The (010) surface of Hg3Zn2Se2Te3 in Cm (8.7 Å film) was studied in Stillinger-Weber (force field), where its specific surface energy equals 0.5 J/m^2.